Task: estimate the r2SCAN+rVV10 result for the band of the Si-O stretch of OH bonded to Si (mixed with the motion of the slab's own bonds; bend of OH bonded to Si; the lower in wavenumber of 2 such; one mode per cell) at the reacting site after the step O-HfI3* + H2S → O-HfI2(SH)* + HI (earlier: HfI4 binds at O-H and loses I as HI) on α-cristobalite SiO2(101) with 4.9 single silanols per nm² (1.6 nm² cell) (remark: not checked against measurements; the product may have lower forms).
Answer: out-of-plane IR intensity per cell 53 km/mol